Simulation summary

[r²SCAN+rVV10] O(2×2)/Ru(0001) surface with hcp-site O at 1/4 ML coverage, C atom (in C2H6Al; bonded to 3 H and Al, and to Ru of the surface) of reacted AlMe3 (split into C2H6Al (on O and Ru) and CH3 (on Ru)), adsorption density 0.99 nm⁻² (remark: other products may be lower): length of the shortest carbon–hydrogen bond = 1.10 angstrom, longest C–H bond = 1.11 angstrom, r(C-Al) = 1.99 angstrom, C–Ru bond length to the surface = 2.52 angstrom, height z (z = 0 at the top heavy atom of the adsorbate-free surface) = 1.4 angstrom
[r²SCAN+rVV10] hydroxyl-covered monoclinic HfO2(-111) with OH densities of 2.3 nm⁻² (terminal) and 2.3 nm⁻² (bridging), C atom (bonded to 3 H and N; one of 6 alike) of intact adsorbed ZrCp(NMe2)3, adsorption density 0.76 nm⁻²: length of the shortest carbon–hydrogen bond = 1.09 angstrom, longest C–H bond = 1.10 angstrom, r(C-N) = 1.45 angstrom, height z (z = 0 at the top heavy atom of the adsorbate-free surface) = 2.7 angstrom
[r²SCAN+rVV10] α-cristobalite SiO2(101) with 4.9 Q³ silanols/nm², C atom (in C7H12NOZr; bonded to 3 H and N; one of 2 alike) of the adsorbed product of the step O-Zr(C5H5)(NMe2)2* + H2O → O-Zr(C5H5)(NMe2)(OH)* + HNMe2 (earlier: ZrCp(NMe2)3 binds at O-H and loses NMe2 as HNMe2), adsorption density 0.61 nm⁻² (remark: the product may have lower forms): length of the shortest carbon–hydrogen bond = 1.09 angstrom, longest C–H bond = 1.10 angstrom, r(C-N) = 1.46 angstrom, height z (z = 0 at the top heavy atom of the adsorbate-free surface) = 2.7 angstrom
[r²SCAN+rVV10] bare alpha-Al2O3 (0001), C atom (bonded to 3 H and C; 2.5 Å above the adsorbate-free surface's top heavy atom; one of 2 alike) of intact adsorbed AlEt3, adsorption density 0.73 nm⁻² (remark: at best metastable, as a reacted form is lower): length of the shortest carbon–hydrogen bond = 1.09 angstrom, longest C–H bond = 1.12 angstrom, internuclear distance of the carbon-carbon bond = 1.54 angstrom
[r²SCAN+rVV10] pristine Mo(110), C atom (in C6H18HfN3; bonded to 3 H and N; C-N 1.47 Å; one of 5 alike) of the adsorbed product of the step Hf(NMe2)4 → Hf(NMe2)3* + NMe2*, adsorption density 0.89 nm⁻² (remark: the product may have lower forms): length of the shortest carbon–hydrogen bond = 1.10 angstrom, longest C–H bond = 1.11 angstrom, height z (z = 0 at the top heavy atom of the adsorbate-free surface) = 2.8 angstrom
[r²SCAN+rVV10] pristine surface of amorphous InGaZnO4, C atom (bonded to 3 H and C; 0.6 Å above the adsorbate-free surface's top heavy atom; one of 2 alike) of intact adsorbed AlEt3, adsorption density 0.86 nm⁻² (remark: one small patch, and a learned potential made the glass; at best metastable, as a reacted form is lower): length of the shortest carbon–hydrogen bond = 1.09 angstrom, longest C–H bond = 1.10 angstrom, internuclear distance of the carbon-carbon bond = 1.54 angstrom
[r²SCAN+rVV10] bare RuAl (110) substrate, C atom (in C4H9S; bonded to 3 H and C) of reacted BuSH (split into C4H9S (on Ru) and H (on Ru)), adsorption density 1.00 nm⁻² (remark: other products may be lower): length of the shortest carbon–hydrogen bond = 1.09 angstrom, longest C–H bond = 1.10 angstrom, internuclear distance of the carbon-carbon bond = 1.52 angstrom, height z (z = 0 at the top heavy atom of the adsorbate-free surface) = 3.6 angstrom
[r²SCAN+rVV10] β-Si3N4(0001) with 6.0 NH2 and 6.0 NH per nm², C atom (in C3H7Cl2Si; bonded to 2 H and 2 C) of the adsorbed product of the step N-H* + Si(nPr)Cl3 → N-Si(nPr)Cl2* + HCl, coverage 0.67 per nm² (remark: the product may have lower forms): length of the shortest carbon–hydrogen bond = 1.09 angstrom, longest C–H bond = 1.10 angstrom, shortest C–C bond length = 1.52 angstrom, C-C bond length (max) = 1.53 angstrom, height z (z = 0 at the top heavy atom of the adsorbate-free surface) = 2.0 angstrom